Computed values

[PET-OMAD-S (machine-learned potential)] InGa2Bi3 (P3m1, no. 156), +2.25% equibiaxial strain in (10-10): volume = 35 Å³ per atom
[PBE+D3] In4Se3S (P3m1): mean electron effective mass = 0.08 electron masses